First-principles data

Cu4HoNi (Cmmm, No. 65), (110) face, no spin by r2SCAN -> surface energy γ 1.61 J/m^2
BCo2 (I4/mcm, No. 140), (101) face by r2SCAN -> surface energy γ 2.79 J/m^2
GdPt2Si2 (P4/nmm, No. 129), (103) face by r²SCAN+rVV10 -> surface energy γ 1.68 J/m^2
In2Pt2Sc (Pmmn, No. 59), (010) face by r²SCAN+rVV10 -> surface energy γ 1.32 J/m^2
In5ZnZr6 (Cmmm, No. 65), (001) face by r2SCAN -> surface energy γ 1.78 J/m^2
SnGeO4 (Cmmm), (331) surface by r²SCAN+rVV10 -> surface energy γ 1.65 J/m^2
Ca2GaN4Sb (Pmn21, No. 31), (211) face by r2SCAN -> surface energy γ 1.05 J/m^2
O2Sn (Fdd2, No. 43), (120) face by r2SCAN -> surface energy γ 0.68 J/m^2